* hexacoordinate site on the (100) face of ScF3, reaction Sc* + 3 F* + 2 PMe3(g) → Sc vacancy + ScF3(PMe3)2(g) at a top Sc atom (originally bonded to 6 F), 1.62 nm² cell: rev-vdW-DF2//r2SCAN+rVV10 (remark: not checked against measurements; includes a rearrangement of the surface; the vacancy's form may be peculiar to r2SCAN+rVV10) ΔE_rxn per atom removed (overall reaction) 2.32 eV
* bulk CaO crystal (Fm-3m), etch reaction CaO(s) + 2 HCl(g) + 2 CO(g) → CaCl2(CO)2(g) + H2O(g): ωB97M-V//r2SCAN+rVV10 (remark: only r2SCAN+rVV10 has a lab check's verdict) ΔE_rxn per atom removed (overall reaction) 0.22 eV